DFT-r2SCAN run on Pt13Ni3 in Amm2, #38 finished: electronic density of states near the Fermi level (within about 0.4 eV) = 1.122 states/eV per atom, electron spin polarization in an energy window around EF = -29.88 %, largest local spin magnetic moment μ_spin = 1.150 Bohr magnetons
DFT-PBEsol run on Pt2Sn3 in P63/mmc, Sc substituting for Sn (10-fold site), 16.7% Sc finished: electronic density of states near the Fermi level (within about 0.4 eV) = 0.304 states/eV per atom
r²SCAN+rVV10 run on FePt5 in P-62m, #189, zinc replacing iron, 1/6 substitution finished: electronic density of states near the Fermi level (within about 0.4 eV) = 0.910 states/eV per atom, electron spin polarization in an energy window around EF = -15.17 %, net spin magnetization integrated over the cell = 27.49 Bohr magnetons, largest local spin magnetic moment μ_spin = 3.558 Bohr magnetons
r²SCAN+rVV10 run on WMoGeSi3 in P4/mmm, #123, iron replacing tungsten (next to 2 Ge and 8 Si), 1/8 substitution finished: electronic density of states near the Fermi level (within about 0.4 eV) = 0.127 states/eV per atom, electron spin polarization in an energy window around EF = 12.15 %, net spin magnetization integrated over the cell = 1.993 Bohr magnetons, largest local spin magnetic moment μ_spin = 2.039 Bohr magnetons
DFT-r2SCAN run on Mn4AlZn3 in I4/mmm, #139 finished: electronic density of states near the Fermi level (within about 0.4 eV) = 0.600 states/eV per atom, electron spin polarization in an energy window around EF = -42.96 %, largest local spin magnetic moment μ_spin = 3.483 Bohr magnetons, energy relative to the composition-weighted average of MnAl and MnZn in their P4/mmm forms = 15.63 meV per atom
HISS run on Ti3ZnO in Cmcm, #63, neutral zinc vacancy, 30 atoms/cell finished: electronic density of states near the Fermi level (within about 0.4 eV) = 0.437 states/eV per atom
DFT-PBEsol run on HfNi11P in C2/m, #12, neutral nickel vacancy (next to 2 Hf, 9 Ni and 1 P), 26 atoms/cell finished: electronic density of states near the Fermi level (within about 0.4 eV) = 1.353 states/eV per atom
PBEsol+SOC run on Co2Ni3Al5 in C2/m, #12 finished: electronic density of states near the Fermi level (within about 0.4 eV) = 0.588 states/eV per atom
DFT-r2SCAN run on Sr2Au4ZnSi3 in C222, Al substituting for Si (5-fold site), 1 in 9 finished: electronic density of states near the Fermi level (within about 0.4 eV) = 0.369 states/eV per atom
DFT-r2SCAN run on La4Te3S in R-3m, Y substituting for La (next to 6 Te), 1 in 16 finished: electronic density of states near the Fermi level (within about 0.4 eV) = 0.609 states/eV per atom
DFT-HSE06 run on Ta2Te3, sulfur replacing tellurium (site 2 of 3) in a sheet, 1/18 substitution finished: electronic density of states near the Fermi level (within about 0.4 eV) = 0.308 states/eV per atom
DFT-r2SCAN run on Sc2PdAu in P4/mmm, #123, neutral gold on the scandium site, 32 atoms/cell finished: electronic density of states near the Fermi level (within about 0.4 eV) = 0.636 states/eV per atom
DFT-r2SCAN run on Sc2Pt9Ni in P4/mmm, Ti substituting for Sc, 1 in 4 finished: electronic density of states near the Fermi level (within about 0.4 eV) = 0.786 states/eV per atom
OFR2 run on cubic Pt3Al finished: electronic density of states near the Fermi level (within about 0.4 eV) = 0.613 states/eV per atom
DFT-PBEsol run on SnBi2Sb in C2/m, #12 finished: electronic density of states near the Fermi level (within about 0.4 eV) = 0.533 states/eV per atom
DFT-HSE06 run on Ca2Pt3InAl4 in P-4m2, #115, neutral interstitial indium, 30 atoms/cell finished: electronic density of states near the Fermi level (within about 0.4 eV) = 0.354 states/eV per atom
OFR2 run on C15 TaCo2 in Fd-3m, #227, titanium replacing cobalt, 25% Ti substitution finished: electronic density of states near the Fermi level (within about 0.4 eV) = 1.084 states/eV per atom, electron spin polarization in an energy window around EF = -2.61 %, net spin magnetization integrated over the cell = 0.800 Bohr magnetons, largest local spin magnetic moment μ_spin = 0.145 Bohr magnetons
OFR2 run on TiNb2V2B6 in Cmmm, #65, tantalum replacing niobium, 1/8 substitution finished: electronic density of states near the Fermi level (within about 0.4 eV) = 0.261 states/eV per atom
DFT-r2SCAN run on Hf8Zr2C7N in P1, #1, short dopant–dopant distance finished: electronic density of states near the Fermi level (within about 0.4 eV) = 0.286 states/eV per atom
DFT-r2SCAN run on D03 Fe3Ga, mercury replacing gallium, 25% Hg substitution (remark: doubtful: the average over energy may be far from the value at the Fermi level itself, and can even change the other way) finished: electronic density of states near the Fermi level (within about 0.4 eV) = 0.721 states/eV per atom, electron spin polarization in an energy window around EF = -58.73 %
DFT (LDA) run on HfZrZn4 in F-43m, #216 finished: electronic density of states near the Fermi level (within about 0.4 eV) = 0.959 states/eV per atom
DFT-r2SCAN run on Sc4O5 in I4/m finished: electronic density of states near the Fermi level (within about 0.4 eV) = 0.306 states/eV per atom
DFT-PBEsol run on TaTiNb2Zn12 in I4/mmm finished: electronic density of states near the Fermi level (within about 0.4 eV) = 0.439 states/eV per atom, Hill shear modulus = 74.76 GPa, VRH Young's modulus = 189.4 GPa, highest phonon frequency at q = 0 for the cell used in the calculation = 270.1 cm^-1, energy relative to the composition-weighted average of TaNbZn6 and TiNbZn6 in their P4/mmm forms = -3.536 meV per atom, Poisson's ratio from the Hill-averaged bulk and shear moduli = 0.267
DFT-HSE06 run on V5Al2C3 in R-3m, neutral C vacancy (site 2 of 2), 40-atom cell finished: electronic density of states near the Fermi level (within about 0.4 eV) = 0.380 states/eV per atom